Calculations on the recoil ejection of AlCl(OH2) from the surface of amorphous Al2O3 bearing OH, reconstructed and then loaded with 3.6 HCl per square nanometre (kick along the outward normal to the group AlCl(OH2) as a whole, which has 3 Al-O bonds to the surface and whose Al lies 1.47 Å below the highest atom, 1.11 nm² cell at 0 K, one trajectory after a recoil of 10.38 eV, the departing fragment being the kicked atoms with any ligands that hung on them, less any that have broken away) with r2SCAN molecular dynamics (remark: may be off, as the trajectory didn't conserve energy well; a learned potential made the glass) yield a maximum restoring force on the departing fragment of 4.66 eV/Å and an upward displacement of the departing fragment at the peak retarding force of 1.03 Å.
Calculations on the recoil ejection of WO from the surface of clean m-WO3(001) (kick along the outward normal to the group WO as a whole, which has 5 W-O bonds to the surface and whose W lies 1.65 Å below the highest atom, 1.08 nm² cell at 0 K, one trajectory after a recoil of 13.67 eV, the departing fragment being the kicked atoms with any ligands that hung on them, less any that have broken away) with r2SCAN molecular dynamics (remark: may be off, as the trajectory didn't conserve energy well) yield a maximum restoring force on the departing fragment of 8.29 eV/Å and an upward displacement of the departing fragment at the peak retarding force of 0.95 Å.